Compound; Space group; Theory; Remark; Wulff shape elongation; Flatness of the Wulff construction; Mean surface energy of the equilibrium morphology [J m-2]; E_f of a 5 nm nanoparticle [eV atom⁻¹]; Wadell sphericity of the Wulff polyhedron
ScHfOs2; Fm-3m, cubic; r2SCAN meta-GGA; with most of the surface rearranged; 1; 1; 2.61; -0.273; 0.97